The (001) face of tetragonal CoMn2 [No. 141] (5.2 Å film) was studied in MEAM (force field) (remark: not the ground state), where its surface energy equals 1.82 J/m2.

A germanium dopant on an indium site (Ge(In)) in orthorhombic In2O5Sn [No. 63] (1 in 8) was studied in r2SCAN+SOC (remark: doubtful: it includes the strain energy of another functional's geometry), where its substitution energy E_sub equals 1.55 eV.

Y6Ge2SbSe3 [P-1] was studied in DFT-LDA, where its DOS near EF (about ±0.4 eV) equals 0.230 states/eV per atom.

Within HSE06 hybrid DFT, the (100) face of tetragonal Rh4SbZn3 [No. 139] (8.6 Å film) is found to have a DOS near EF (about ±0.2 eV) of 0.280 states/eV per atom.

Within r2SCAN meta-GGA, a neutral Si vacancy in MoGeSi [P4/nmm] (24-atom cell) is found to have a DOS near EF (about ±0.4 eV) of 0.311 states/eV per atom.

The (11-20) face of rhombohedral AgMgSrZn [No. 160] (4.7 Å film) was studied in r2SCAN meta-GGA, where its mean nearest-neighbor separation equals 2.841 Å, its distance between the top and bottom atomic planes of the slab equals 2.684 Å and its closest atom–atom distance equals 2.716 Å.

Within HSE06 hybrid DFT, monoclinic C2Mo2NbW [No. 4] is found to have a DOS near EF (about ±0.4 eV) of 0.384 states/eV per atom.

Within OFR2, a silver dopant on a platinum site (Ag(Pt)) (next to 12 Pt) in cubic MgPt7 [No. 225] (1 in 28) is found to have a DOS near EF (about ±0.4 eV) of 1.005 states/eV per atom.

Within GGA-PBEsol, the (010) face of monoclinic CuGeHf2 [No. 11] (5.6 Å film) is found to have a surface energy of 2.11 J/m2.

Within PBEsol+DMFT, the (100) surface of YMnFeSi2 [I-4m2] (5.8 Å film) is found to have a long-time d-shell moment in the paramagnet (maximum over sites) of 2.902 μB and a largest instantaneous d-shell magnetic moment of 3.175 μB.

Within r2SCAN+rVV10, MgTe [F-43m] (remark: doubtful: the result may have an error that comes from the set-up or the analysis) is found to have an average electron effective mass of 0.30 mₑ.

Within GGA-PBEsol, rhombohedral Cu2RuY4Zn [No. 166] is found to have a formation enthalpy of -0.29 eV/atom.

Within GGA-PBEsol, a (10-10) slab of CoGeSc (about 11 Å thick (on the ordered crystal's own axes), with Y for the outermost Sc) is found to have a work function φ of 3.19 eV.

Within r2SCAN meta-GGA, Hf2Ti2Se7Te [Pm] (remark: doubtful: it includes the strain energy of another functional's geometry) is found to have a formation enthalpy of -1.34 eV/atom.

A gold dopant on a palladium site (Au(Pd)) (site 1 of 3) in tetragonal As3La2PPd4 [No. 115] (1 in 16) was studied in BEEF-vdW, where its DOS near EF (about ±0.4 eV) equals 0.396 states/eV per atom.

Within HSE06 hybrid DFT, Sb substituting for Se (3-fold site) in Ga2Se3 [I41md] (1 in 24) (remark: doubtful: it includes the strain energy of another functional's geometry) is found to have a substitution energy E_sub of 2.23 eV.

The (10-10) face of hexagonal In3Ir2Mg3Pd [No. 189] (6.6 Å film) was studied in HSE06 hybrid DFT, where its calculated E_gap equals 0.00 eV.

Within r2SCAN-L, a platinum dopant on a palladium site (Pt(Pd)) (4-fold site) in orthorhombic AgAl4Pd3Y2 [No. 21] (1 in 9) (remark: doubtful: it includes the strain energy of another functional's geometry) is found to have a substitution energy E_sub of -0.58 eV.

Within r2SCAN meta-GGA, a freestanding sheet of monoclinic S5Ta [No. 11] (2 layers) is found to have a DOS near EF (about ±0.2 eV) of 0.257 states/eV per atom.

A (001) slab of Ca4NSn2 (about 7 Å thick (on the ordered crystal's own axes), with Cd for the outermost Ca) was studied in MS-PBEl, where its DOS near EF (about ±0.2 eV) equals 0.342 states/eV per atom.

Within HSE06+D3(BJ), a freestanding sheet of monoclinic Se2Te6TiZr3 [No. 10] (1 layer) is found to have a calculated E_gap of 0.00 eV.

The (010) face of monoclinic Bi4S5Se [No. 12] (4.0 Å film) was studied in HSE06 hybrid DFT, where its calculated minimum vertical band gap equals 2.101 eV.

Within r2SCAN meta-GGA, the (100) face of orthorhombic CuGdO3 [No. 62] (12.5 Å film) is found to have a surface energy of 1.13 J/m2.

hexagonal RuV3Zr2 [No. 194] was studied in PET-OMAD-S (machine-learned potential), where its formation enthalpy equals -0.21 eV/atom.